- ordered Mg$_{0.25}$Cd$_{0.375}$Zn$_{0.375}$O in Pm, #6, neutral zinc-on-magnesium antisite defect (ZnMg) (site 1 of 2), 32-atom cell, from the pure elements: SevenNet-l3i5 (machine-learned potential) defect formation enthalpy ΔH$_{f}$ 2.36 eV
- intermetallic TiCu$_{6}$Al$_{6}$ in C2/m, #12, neutral titanium-on-copper antisite defect (TiCu) (site 2 of 2), 26-atom cell, from the pure elements: DFT (PBEsol) defect formation enthalpy ΔH$_{f}$ 1.24 eV